Within HSE06@PBE, ZrSiC2 (P63mc, hexagonal) is found to have a calculated band gap E_g of 1.62 eV.

ordered TaReSe0.5Te3.5 (P3m1, trigonal) was studied in r²SCAN+rVV10, where its density of states within about 0.4 eV of the Fermi energy equals 0.653 states/eV per atom.

Within LAK, silicon carbide (SiC) (P-6m2, hexagonal) (-1% strain applied along the [1-100] axis) (remark: doubtful) is found to have a direction-averaged hole mass m_h (harmonic mean) of 0.816 m0. Experimentally, SiC (6H, P63mc) has a hole mass of 1 m_e (p-type, Hall measurements).

Y3Pt2Ga9 (Immm, orthorhombic) (+1% biaxial strain in (100), no Poisson relaxation) was studied in PBE, where its density of states within about 0.4 eV of the Fermi energy equals 0.341 states/eV per atom, its elastic strain energy equals 2.054 meV per atom and its average in-plane stress (σ_xx + σ_yy)/2 (tensile > 0) equals 1.959 GPa.

Within PBE, AlB2-type zirconium diboride (remark: without LO-TO splitting) is found to have a highest phonon wavenumber at q = 0 (without LO–TO splitting) of 772 cm⁻¹.

PbCd5S3Se3 (Cm, monoclinic) was studied in optB88-vdW (remark: doubtful), where its direction-averaged hole mass m_h (harmonic mean) equals 0.826 m0.

A sheet of tin monoselenide (SnSe) (keeping the GeSe lattice) was studied in HSE03, where its electron affinity equals 3.04 eV.

V2RuFe (P4/mmm, tetragonal) (+1.6% biaxial strain in (100), no Poisson relaxation) was studied in PBEsol, where its average nearest-neighbor distance equals 2.526 Å, its minimum first-shell distance around Fe equals 2.502 Å and its longest center-to-vertex distance in the Fe coordination polyhedron equals 2.502 Å.